Calculated properties

- BeN4Pb2Zn (space group I-4, no. 82): PET-MAD-S 1.6+D3(BJ) (machine-learned potential) Voigt–Reuss–Hill shear modulus 67.42 GPa, E_VRH 173.9 GPa, second-order elastic constant C11 187.9 GPa, second-order elastic constant C12 114.3 GPa, second-order elastic constant C13 109.6 GPa, second-order elastic constant C33 195.0 GPa
- Na2SrCdCl6 (space group Fm-3m): MACE-MPA-0 (machine-learned potential) softest optical mode frequency at q = 0 (negative if unstable) -106.8 cm-1
- Li7P (space group Fm-3m, no. 225): rev-vdW-DF2 density of states within about 0.2 eV of the Fermi energy 0.381 states/eV per atom
- Rb2PdF5 (space group P4/mmm), +2.4% biaxial strain in the (100) plane: DFT (PBEsol) (remark: without LO-TO splitting) highest optical phonon frequency at Γ 539 cm-1
- Cd2In2S8Zn3 (space group F222, no. 22), biaxial ε∥ = -2.4%, (001) plane: HSEsol softest optical mode frequency at q = 0 (negative if unstable) 40.64 cm-1
- Al3Sc (space group R-3m, no. 166): DFT (r2SCAN) ρ_calc 3.052 g cm⁻³, avg. NN distance rNN 2.814 Å, lattice parameter a 5.838 Å, c-axis length 20.89 Å, ⟨dNN⟩ (Sc site, 12-fold coordination) 2.912 Å; vs observed: Al3Sc (Pm-3m): density 3.032 g/cm³ (X-ray density)
- ordered Cs0.5Rb0.5HI2 (space group I422, no. 97): hybrid DFT (HSE06) formation energy -0.91 eV/atom
- Hf3S8Sr2 (space group C2/m, no. 12): hybrid DFT (HSE06) calculated band gap 2.60 eV
- Lu3HfPd4 (space group Cm), +1.6% uniaxial strain along [001], other dimensions held: DFT (PBEsol) (remark: without LO-TO splitting) highest optical phonon frequency at Γ 160 cm-1
- Hg2As3Br (space group C2/c): DFT (r2SCAN) (remark: without LO-TO splitting) highest optical phonon frequency at Γ 261 cm-1
- In2SSn (space group I-42d, no. 122), +1.5% [110] uniaxial strain: DFT (r2SCAN) softest optical mode frequency at q = 0 (negative if unstable) 42.92 cm-1
- Cu3Se3TeV (space group R3m, no. 160): hybrid DFT (HSE06) softest optical mode frequency at q = 0 (negative if unstable) 65.56 cm-1
- BeCd2Te5Zn2 (space group Imm2, no. 44): DFT (r2SCAN) effective mass of electrons 0.13 m₀
- SiTi (space group P4/mmm, no. 123), with the lattice vectors of TiAl: DFT (LDA) density of states within about 0.2 eV of the Fermi energy 0.573 states/eV per atom
- ordered PbS0.8Te0.2 (space group R-3m, no. 166), biaxial ε∥ = -2%, (11-20) plane: DFT (r2SCAN) volume per atom 27.5 Å3/atom
- HgK2Se4Sn (space group I-42m, no. 121), biaxially strained by +3% in the (001) plane, cell otherwise fixed: DFT (r2SCAN) softest optical mode frequency at q = 0 (negative if unstable) 34.75 cm-1